Simulation summary

Crystal	Space group	Case	Method	Remark	Result	experiment
tetragonal rubidium platinum hydride (Rb2PtH4)	#139	at the lattice parameters of K2PtH4	DD-PBE0	-	calculated direct band gap 5.285 eV	-
tetragonal scandium copper selenide (ScCuSe2)	#113	-	r2SCAN meta-GGA	-	ρ_calc 5.462 g/cm3; ⟨d_NN⟩ 2.542 Å; lattice parameter a 6.238 Å; length of lattice vector c 4.164 Å; mean distance d_avg of the 5 nearest atoms from the Se site 2.626 Å	ScCuSe2 (trigonal, P-3): density 5.39 g/cm³ (X-ray)
hexagonal HfSTe	#186	-	rev-vdW-DF2	-	lowest zone-centre optic mode frequency (negative when imaginary) 21.95 cm^-1	-
Ag2PbCl4	C2/m	-	rev-vdW-DF2	doubtful: it includes the strain energy of another functional's geometry	ΔH_f -0.8 eV/atom	-